We ran r2SCAN meta-GGA on an O atom (bonded to 2 In and 2 Ga; 2.57 Å from the defect) at interstitial H (charge +1; as a hydroxyl; nearest metals Ga at 2.4 Å, In at 2.6 Å, Ga at 2.6 Å, In at 2.9 Å and In at 2.9 Å) in a-InGaZnO (In:Ga:Zn = 3:1:1) (remark: not checked against measurements; a learned potential made the glass; without the cell's charged background, about 0.2 eV higher per unit of positive charge; with the core hole its sign may differ) and found that its initial-state O 1s binding-energy shift (relative to its element's mean in the defect-free film) is 0.44 eV and its initial-state O 1s binding-energy shift (relative to the same atom without the defect) is 0.10 eV.